## Si2Ti2W (space group P4/mbm, #127)
GGA-PBEsol results
magnetic moment per atom: 0.00 Bohr magnetons per atom

## OS2Sb2 (space group P4/nmm, #129)
r2SCAN+D4 results
magnetic moment per atom: 0.00 Bohr magnetons per atom

## Cu2Ga2TeSe3 (space group C2)
r2SCAN+rVV10 results
magnetic moment per atom: 0.00 Bohr magnetons per atom

## SbSn5Te4 (space group I4/mmm, #139)
r2SCAN meta-GGA results
magnetic moment per atom: 0.00 Bohr magnetons per atom